formula  symmetry  system  lab value  method  shear modulus of elasticity [GPa]  Young's modulus (Y) [GPa]
Cs2TeOF4  Cmcm  -  -  r²SCAN  10  26
Zn₂NBr  #33  -  -  r²SCAN+rVV10  26  67
MgK₂B₇P₉  #1  -  -  r²SCAN+rVV10  43  105
Bi2B2O3Te3  P-1  -  -  r²SCAN+rVV10  17.6  45.2
Au₂Ga₃ intermetallic  #194  -  -  r²SCAN  25  68
calcium gallium arsenide (CaGa₂As₂)  #166  -  -  r²SCAN+rVV10  44.9  109
GdCo₃Al₂ intermetallic  #191  -  -  r²SCAN  53  140
Tm₂Ni₉Be₈ intermetallic  #166  -  -  GGA-PBE  72  184
ScMgCuHg intermetallic  #216  -  -  r²SCAN  34.2  90
lithium uranium oxide (Li₄UO₅)  #87  -  -  r²SCAN  55  137
TiNb  Fd-3m  -  Ti0.5Nb0.5 (alloy, β, Im-3m): Young's modulus 85 GPa (polycrystal, annealed 800 C, water quenched)  GGA-PBE  22  62
erbium iridium boride (ErIr₄B₄)  #137  -  -  GGA-PBE  95.5  255
Heusler ScCu2Ga  Fm-3m  -  -  GGA-PBE  38.2  102
ReMn₃ intermetallic  #223  treated as non-magnetic  -  GGA-PBE  58  164
Cr₃Be intermetallic  #223  -  -  GGA-PBE  125  317
magnesium hafnium germanide (MgHf₂Ge₂)  #127  treated as non-magnetic  -  r²SCAN  61  154
cadmium antimonide (CdSb₂)  #98  -  -  r²SCAN+rVV10  16  41
V₅C₃H₂  #12  -  -  r²SCAN  145  365
NiIrZnAl intermetallic  #166  -  -  r²SCAN  40  112
Ti₂Ni intermetallic  #70  -  -  GGA-PBE  17.8  51
glaserite-type V₂LuRb₃O₈  -  -  -  r²SCAN+rVV10  30  75
barium iridium platinum boride (Ba₂Ir₂Pt₂B)  #44  -  -  r²SCAN  26  73
ZrOs2  P63/mmc  -  -  GGA-PBE  93.4  251
TiPtCu intermetallic  #107  -  -  r²SCAN  63  170